Calculated properties

Compound  Case  Theory  Remark  Binding energy Eb of the germanium 3d5/2 level with respect to the vacuum level of the surface without adsorbates (calibrated to one measured line) [eV]  EB(Ge 3d5/2) − EB(substrate Ge 3d5/2) [eV]
dimerized Ge(100) (2×1) with a monolayer of H, one on each dimer atom  surface Ge atom (bonded to H and 2 Ge, and to Cl of the adsorbate; level with the adsorbate-free surface's top heavy atom; one of 2 alike) beside reacted Cl2 (split into 2 × Cl (on Ge)), θ = 0.78 nm⁻²  PBEsol ΔSCF on r²SCAN+rVV10 geometries  a 3p hole stands in for the 3d one; other products may be lower  34.36  0.65